DFT results

Formula & Case & Method & Remark & Result \\
\hline
single H₂O (molecular or dissociated into 2 OH) in a-InGaO (In:Ga = 2:1) & electron chemical potential at the conduction band bottom, against H2O vapour & DD-PBE0 & a learned potential made the glass; not checked against measurements, and a related check on crystals missed; without dispersion & standard deviation over sites beside voids of the formation energy (charge 0, as two hydroxyls) 0.39 eV; standard deviation over sites beside voids of the formation energy (charge 0, as a whole molecule) 0.57 eV \\
amorphous Ga-Zn-O (Ga:Zn = 2:1) containing one interstitial N$_{2}$ molecule & electron chemical potential at the CBM, N$_{2}$ gas reservoir & DD-PBE0 & a learned potential made the glass; not checked against measurements; without dispersion & standard deviation over sites beside voids of the formation energy (charge 0) 0.37 eV \\